Computed values

With DFT-LDA, we obtain for a neutral Ni monovacancy (V_Ni) in Ni₂H (space group P3̄m1) (Ni-rich limit, 27-atom supercell) (remark: doubtful: it includes the strain energy of another functional's geometry) an energy of formation of 1.38 eV.
Calculations on a neutral N monovacancy (V_N) in Ca₉Bi₃N₂ (space group P3̄m1) (28-atom supercell, elemental reference states) with r²SCAN yield an energy of formation of 4.22 eV.
With DFT-LDA, we obtain for a neutral Pt vacancy (12-fold site) in Pt5AlSi (space group P4/mmm) (28-atom cell, from the pure elements) (remark: doubtful: it includes the strain energy of another functional's geometry) an energy of formation of 1.47 eV.
Calculations on a neutral Al-on-Cu antisite (Al_Cu) in LiCuAl₂Se₄ (space group I4̄) (64-atom supercell, elemental reference states) with rev-vdW-DF2 (remark: doubtful: it includes the strain energy of another functional's geometry) yield an energy of formation of 2.06 eV.